DFT results

Ir(111), with a quarter layer of O in fcc hollows (2×2), band of the symmetric Ir-O stretch of OH bonded to two Ir (one mode per cell) at the reacting site after the step Ru(EtCp)2 → C14H17Ru* + H* (Ru(EtCp)2 dissociates at a C-H bond of an ethyl's CH3), 1.0 nm² cell | rev-vdW-DF2 (remark: not checked against measurements; the product may have lower forms) | IR intensity per cell with the field normal to the surface 0.9 km/mol
α-cristobalite SiO2(101) surface with 4.9 single silanol groups per nm², band of the Si-O stretch of OH bonded to Hf and Si (one mode per cell) at the reacting site before the step O-Hf(OMe)3* + H2O → O-Hf(OH)(OMe)2* + MeOH (earlier: Hf(OMe)4 monomer binds at O-H and loses OMe as MeOH), in-plane cell area of 1.6 nm² | DFT-PBEsol (remark: not checked against measurements; rough, from few k-points) | IR intensity per cell summed over both in-plane directions 170 km/mol
α-Al2O3(0001) (hydroxylated, bridging OH: 15.3 nm⁻²), band of the scissor of CH2 bonded to two C (mixed with the antisymmetric deformation of CH3 bonded to C; one mode per cell) at the reacting site after the step O-H* + Si(nPr)Cl3 → O-Si(nPr)Cl2* + HCl, in-plane cell area of 1.4 nm² | rev-vdW-DF2 (remark: not checked against measurements; the product may have lower forms) | IR intensity per cell with the field normal to the surface 0.1 km/mol
amorphous InGaZnO4 surface carrying 6.9 × 10¹⁴ OH/cm², band of the bend of OH bonded to Ga and In (one mode per cell) at the reacting site before the step O-H* + ZnEt2 → O-ZnEt* + C2H6, in-plane cell area of 1.2 nm² | DFT-PBEsol (remark: not checked against measurements; one small patch, and a learned potential made the glass) | IR intensity per cell with the field normal to the surface 6.7 km/mol